{"formula": "the reaction HCOOH* → HCOO* + H* on Mo(110) precovered with 1.7 PhEt per nm²", "case": "1.75 nm² cell, PhEt: ethylbenzene", "xc": "optB88-vdW//rev-vdW-DF2", "remark": "the same calculation in rev-vdW-DF2 missed its lab check on clean surfaces' barriers; the search may have missed a lower arrangement of the layer; any barrier to entering the layer is left out", "energy of the transition state relative to the gas-phase reactant [eV]": -1.11}
{"formula": "the reaction Ru(cymene)(chd)* → Ru(cyclo[C(C(CH3)2)CHCHC(CH3)CHCH])(chd)* + H* on Ru(0001) precovered with 0.6 cymene per nm²", "case": "1.59 nm² cell, chd: 1,3-cyclohexadiene, cymene: p-cymene", "xc": "optB88-vdW//rev-vdW-DF2", "remark": "the same calculation in rev-vdW-DF2 missed its lab check on clean surfaces' barriers; any barrier to entering the layer is left out", "energy of the transition state relative to the gas-phase reactant [eV]": -1.18}